Simulation summary

## β-Ga₂O₃, Co replacing Ga (Co_{Ga}), Ga site surrounded by 6 O atoms averaging 2.00 Å away, m_tot(q = +1) = 1 μB, m_tot(q = 0) = 0 μB
DD-r2SCAN results
remark: the spin is unsure; a lower electronic state was found; the host also self-traps holes; such values missed their lab check
vertical emission energy if radiative (hole capture at charge 0): 0.71 eV
vertical photoionization energy (hole release from charge +1): 2.13 eV

## monoclinic ZrO2 [P21/c], Sb on Zr's site, net spin 0 μB at charge +1 and 1 μB at charge 0
DD-r2SCAN results
remark: one charge is never the lowest (negative U); the host also self-traps holes; such values missed their lab check
vertical emission energy if radiative (hole capture at charge 0): 2.45 eV
vertical photoionization energy (hole release from charge +1): 5.51 eV

## beta-SiC, Si on the C site (Si_{C}), spin state with total moment 1 μB for defect charge +1 and 0 μB for defect charge 0
DD-r2SCAN results
remark: such values missed their lab check
vertical emission energy if radiative (electron capture at charge +1): 1.75 eV
vertical photoionization energy (electron release from charge 0): 2.44 eV
vertical emission energy if radiative (hole capture at charge 0): 0.16 eV
vertical photoionization energy (hole release from charge +1): 0.85 eV

## HfZrO4 [Pc], Y on Zr's site next to a vacancy of O, on the O site with 1 Hf + 2 Zr neighbours at a mean 2.11 Å, net spin 0 μB at charge +1 and 1 μB at charge 0
hybrid DFT (HSE06) results
remark: the host also self-traps holes; such energies were too low in their lab check
vertical emission energy if radiative (hole capture at charge 0): 2.73 eV
vertical photoionization energy (hole release from charge +1): 5.07 eV

## 2H-AlN, Mo replacing Al (Mo_{Al}), spin state with total moment 2 μB for defect charge +1 and 1 μB for defect charge 0
DD-r2SCAN results
remark: the spin is unsure; a lower electronic state was found; such values missed their lab check
vertical emission energy if radiative (electron capture at charge +1): 1.55 eV
vertical photoionization energy (electron release from charge 0): 3.08 eV
vertical emission energy if radiative (hole capture at charge 0): 3.56 eV
vertical photoionization energy (hole release from charge +1): 5.10 eV

## InGaZnO4 [P2/m], Al on Zn's site next to a vacancy of Ga, with its cations ordered, net spin 1 μB at charge -1 and 0 μB at charge -2
hybrid DFT (HSE06) results
remark: one charge is never the lowest (negative U); the same atoms are lower as another defect; such energies were too low in their lab check
vertical emission energy if radiative (electron capture at charge -1): 0.34 eV
vertical photoionization energy (electron release from charge -2): 2.48 eV
vertical emission energy if radiative (hole capture at charge -2): 0.54 eV
vertical photoionization energy (hole release from charge -1): 2.68 eV

## monoclinic HfO2 [P21/c], Ba on Hf's site next to Ta on Hf's site, net spin 0 μB at charge -1 and 1 μB at charge -2
DFT (r2SCAN) results
remark: the host also self-traps holes; such energies were too low in their lab check
vertical emission energy if radiative (hole capture at charge -2): 3.37 eV

## cubic In₂O₃, Re replacing In (Re_{In}), In site surrounded by 6 O atoms averaging 2.19 Å away, m_tot(q = +4) = 0 μB, m_tot(q = +3) = 1 μB
DFT (r2SCAN) results
remark: such energies were too low in their lab check
vertical emission energy if radiative (electron capture at charge +4): 0.81 eV

## hexagonal La2O3 [P-3m1], Cu on La's site, net spin 2 μB at charge +2 and 1 μB at charge +1
DFT (r2SCAN) results
remark: it has rearranged away from the named sites; the same atoms are lower as another defect; one charge would lose its carrier to a band; such energies were too low in their lab check
vertical emission energy if radiative (electron capture at charge +2): 3.80 eV

## rutile TiO₂, Au replacing Ti (Au_{Ti}), spin state with total moment 0 μB for defect charge -1 and 1 μB for defect charge -2
HISS results
remark: depends on the cell's size; the host also self-traps holes; a lower state was found; such values missed their lab check
vertical emission energy if radiative (hole capture at charge -2): 1.54 eV
vertical photoionization energy (hole release from charge -1): 4.02 eV

## beta-Si₃N₄, C replacing Si adjacent to Ti replacing Si (C_{Si}–Ti_{Si}), total magnetic moment 1 μB for q = +1 and 0 μB for q = 0, metastable configuration at q = 0
HISS results
remark: such values missed their lab check
vertical emission energy if radiative (electron capture at charge +1): 3.91 eV
vertical photoionization energy (electron release from charge 0): 5.94 eV
vertical emission energy if radiative (hole capture at charge 0): 0.69 eV
vertical photoionization energy (hole release from charge +1): 2.72 eV

## diamond cubic Si [Fd-3m], Bi on Si's site next to interstitial Ni, net spin 0 μB at charge +1 and 1 μB at charge 0
DD-r2SCAN results
remark: the pair isn't bound at some charges; such values missed their lab check
vertical emission energy if radiative (electron capture at charge +1): 0.14 eV
vertical photoionization energy (electron release from charge 0): 0.19 eV
vertical emission energy if radiative (hole capture at charge 0): 0.96 eV
vertical photoionization energy (hole release from charge +1): 1.01 eV